- HfO2/SiO2 on Si(110), O atom (bonded to 1 Si at 1.62 Å and 2 Hf at 2.14 to 2.17 Å; 0.5 Å into the amorphous HfO2 from the SiO2/HfO2 interface nearest the channel's upper face) in a stack: HSE06 (remark: one small model of the interface) ground-state O partial charge from intrinsic atomic orbitals -0.85 e
- a-HfO2/a-Al2O3 stack, O atom (bonded to 1 Al at 1.81 Å and 4 Hf at 2.06 to 2.71 Å; 2.3 Å from the defect's centre; 0.5 Å into the amorphous HfO2 from the interface) at an O vacancy (charge -1; spin moment 1 μB; 1.7 Å into the amorphous HfO2 from the interface) in a stack: HSE06 (remark: one small model of the interface; includes a wider rearrangement of the stack) ground-state O partial charge from intrinsic atomic orbitals -0.82 e